Simulation summary

LiVCo2 [Fm-3m] by PBE => ΔE$_{f}$ 0.0 eV/atom